Computed values

Cu1 Ge3 La3 in Imm2, no. 44 (-3% biaxial strain in the (001) plane) was studied in HISS, where its density of states within about 0.2 eV of the Fermi level equals 0.622 states/eV per atom, its energy relative to the unstrained cell equals 21.22 meV/atom and its mean in-plane stress, positive in tension equals -4.899 GPa. Within DFT-HSE06, Pd1 Pt3 in I4/mmm, no. 139 (on the lattice of PdCu3) is found to have a theoretical band gap of 0.00 eV. B1 Mg3 N3 in P63/mmc, no. 194 (+1.6% biaxial strain in the (10-10) plane, other dimensions held) was studied in HSEsol, where its theoretical smallest direct gap equals 2.429 eV. Within DFT-PBEsol, L12 Pt3Ni is found to have a volume of 14.0 Å³ per atom. N1 Y3 Zn1 in Pmmm, no. 47 (on the lattice of MgY3N) was studied in DFT (LDA) (remark: without LO-TO splitting), where its highest zone-center phonon equals 400 cm⁻¹. Al2 As1 B1 P2 in P3m1, no. 156 was studied in DFT-r2SCAN, where its lattice constant a equals 3.710 Å, its lattice constant c equals 9.218 Å, its density equals 3.047 g/cm³, its mean distance to the nearest neighbour equals 2.188 Å, its shortest distance from P to its first shell of neighbours equals 1.969 Å and its longest distance from P to its first shell of neighbours equals 2.355 Å. Within DFT-HSE06, PtNiGeSi in Pmn21 is found to have a formation energy of -0.56 eV per atom. Cd1 Cs1 Ga1 Hg1 Se4 in C2, no. 5 was studied in SCAN+rVV10, where its volume equals 30.7 Å³ per atom. Ag1 Ca2 Cu1 La2 P4 in Cm, no. 8 was studied in SCAN+rVV10, where its theoretical smallest direct gap equals 0.446 eV. Ti2MoGa in P4/mmm was studied in DFT-PBEsol, where its volume equals 15.3 Å³ per atom. Within HSE06+D3(BJ), O1 Pt3 S5 in R3, no. 146 (remark: doubtful) is found to have an electron effective mass of 0.46 electron masses. Within DFT-r2SCAN, Ag2 Ba1 Si2 in I4/mmm, no. 139 (+1% biaxial strain in the (110) plane) is found to have a volume of 22.1 Å³ per atom. Within DFT-PBEsol, Na3 P2 Sb1 Sr3 in P-62m, no. 189 is found to have an elastic constant C13 of 20.28 GPa, an elastic constant C33 of 82.12 GPa, an elastic constant C44 of 30.20 GPa, a Poisson's ratio (Hill average) of 0.197, a longitudinal speed of sound in a polycrystal of 4.570 km/s and a transverse speed of sound in a polycrystal of 2.807 km/s. Within PET-OMat-S (machine-learned potential), As2 Nb1 Si2 Ta1 in P4mm, no. 99 (remark: without LO-TO splitting) is found to have a highest zone-center phonon of 396 cm⁻¹. Mg2 Pb1 S2 Se1 in Cmc21, no. 36 was studied in DFT-r2SCAN, where its hole mass (harmonic mean over directions) equals 1.365 m_e. Within MS2, Pb2SnZnTe4 in Pm is found to have a theoretical band gap of 0.65 eV. C3 Ca1 Cd2 N6 in C2/m, no. 12 was studied in DFT (LDA), where its longitudinal speed of sound in a polycrystal equals 5.563 km/s, its transverse speed of sound in a polycrystal equals 2.227 km/s and its elastic Debye temperature equals 321.0 K. Within DFT-r2SCAN, Ge1 Hg1 S2 in P-3m1, no. 164 (on the lattice of SnHgS2) (remark: doubtful) is found to have a theoretical band gap of 0.00 eV. Within DFT-HSE06, BaLaCu2Bi2 in P-3m1 is found to have a theoretical band gap of 0.00 eV. L21 ZrCu2In (at 6 GPa) was studied in PET-OMAD-S (machine-learned potential), where its shear modulus (Hill average) equals 55.78 GPa, its Young's modulus (Hill average) equals 148.7 GPa, its elastic constant C11 equals 191.9 GPa, its elastic constant C12 equals 125.8 GPa, its elastic constant C44 equals 79.22 GPa and its Poisson's ratio (Hill average) equals 0.332. Ba2SrO3 in Cmcm (at 6 GPa) was studied in TM, where its volume equals 17.9 Å³ per atom. Within DFT-r2SCAN, Ag1 Au1 Cd1 S4 Si1 in I-4, no. 82 is found to have a volume of 22.1 Å³ per atom. Al2 As1 Ga2 N3 in P3m1, no. 156 (at 5 GPa) was studied in DFT (LDA), where its density of states within about 0.2 eV of the Fermi level equals 0.163 states/eV per atom. As1 Ga1 In3 Sb3 in Pmm2, no. 25 was studied in optB88-vdW, where its bulk modulus equals 40 GPa. Within BEEF-vdW, B2 Co2 La1 in I4/mmm, no. 139 is found to have a density of states within about 0.2 eV of the Fermi level of 0.450 states/eV per atom, a Drude plasma energy (mean over directions) of 3.684 eV, a Drude plasma energy (in the basal plane) of 3.327 eV, a Drude plasma energy (along c) of 4.311 eV, a resistivity times mean free path, ρλ (mean over directions) of 14.88 10⁻¹⁶ Ω m² and a resistivity times mean free path, ρλ (in the basal plane) of 17.93 10⁻¹⁶ Ω m². Hf1 Ni1 P1 in P-6m2, no. 187 (+2.4% biaxial strain in the (0001) plane) was studied in PET-OMAD-S (machine-learned potential) (remark: without LO-TO splitting), where its highest zone-center phonon equals 397 cm⁻¹. Within r2SCAN+rVV10, O3 Sn1 Ti1 in P21/m, no. 11 (-2.4% biaxial strain in the (010) plane) is found to have a lattice constant a of 6.003 Å, a lattice constant b of 3.701 Å, a lattice constant c of 6.539 Å, a density of 5.266 g/cm³, a mean distance to the nearest neighbour of 1.886 Å and a shortest distance from Sn to its first shell of neighbours of 2.097 Å. N2 Nb1 Zr1 in P-6, no. 174 (on the lattice of ZrWN2) was studied in DFT-PBEsol, where its phonon-limited resistivity at 300 K equals 73.4 μΩ cm. Within DFT-r2SCAN, As1 F3 O4 Sn3 in R3, no. 146 is found to have a static dielectric constant of 16.5. Ga2 In1 Sb3 in I-4m2, no. 119 (at 1 GPa) was studied in PET-MAD-S 1.6+D3(BJ) (machine-learned potential), where its volume equals 29.8 Å³ per atom. Within DFT-r2SCAN, Mn3 Ni2 in P4/mmm, no. 123 (remark: doubtful) is found to have a shear modulus (Hill average) of 76.27 GPa, a Young's modulus (Hill average) of 189.4 GPa, an elastic constant C11 of 194.4 GPa, an elastic constant C12 of 82.32 GPa, an elastic constant C13 of 97.84 GPa and an elastic constant C33 of 157.7 GPa. Within DFT-HSE06, Se1 Te1 Y2 in R3m, no. 160 (-1.5% uniaxial strain along [11-20]) is found to have a density of states within about 0.2 eV of the Fermi level of 0.109 states/eV per atom, an energy relative to the unstrained cell of 1.689 meV/atom and a uniaxial stress, positive in tension of -1.385 GPa.